Simulation summary

With strained cells' levels (r²SCAN, without spin-orbit coupling), we obtain for anti-La2O3-type Mg<sub>3</sub>Sb<sub>2</sub> a conduction-band deformation potential of 2.4 eV.

With DFT (r2SCAN), we obtain for AlZr6N4 in Cmcm an incompressibility of 189 GPa.

With r²SCAN+rVV10, we obtain for a (10-10) slab of hexagonal ZrPd<sub>2</sub>Be<sub>3</sub> in P6/mmm, hexagonal a surface energy σ of 2.24 J m-2.

Calculations on Na4SrSb2 in R-3m with HSE06+D3 yield a theoretical direct band gap of 1.57 eV and a D<sub>calc</sub> of 3.66 g/cm^3.